Simulation summary

Compound & Space group & Case & Method & Calculated minimum direct band gap [eV] \\
\hline
GaAlN$_{2}$ (gallium aluminum nitride) & P3m1, no. 156 & -2% biaxial strain in the (0001) plane & HSE06@PBE & 3.944 \\